Computed values

transition-state theory on HSE06-D3(BJ)//r2SCAN+rVV10 run on amorphous SiO2 with 4.1 OH per nm², reaction O-H* + Hf(NO3)4 → O-Hf(NO3)3* + HNO3 at a full inhibitor layer of bis(dimethylamino)dimethylsilane (bound by SiMe2(NMe2)2 + H* → SiC4H12N* + C2H7N; 2.1 per nm²), less one molecule per cell,, 1.45 nm² cell, gas at 10 Pa (remark: not checked against measurements; one patch of a glass that a learned potential made; the reference layer relaxed to a lower form; the slab has a lower form; with estimated vibrations) finished: base-10 logarithm of the per-site net rate in s⁻¹ at 150 °C, assuming no competing reactions = 2.7, base-10 logarithm of the per-site net rate in s⁻¹ at 250 °C, assuming no competing reactions = 1.7, base-10 logarithm of the per-site net rate in s⁻¹ at 350 °C, assuming no competing reactions = 1.0